Calculated properties

We ran rev-vdW-DF2 on CO-precovered Mo(110) (10.7 CO per nm²) with adsorbed CHOH (1.12 nm² surface supercell) and found that its shortest bond from adsorbate C to surface Mo is 2.18 Å, its shortest bond from adsorbate O to surface Mo is 2.22 Å, its C-H bond length within the adsorbate is 1.12 Å, its C-O bond length within the adsorbate is 1.41 Å and its O-H bond length within the adsorbate is 1.02 Å.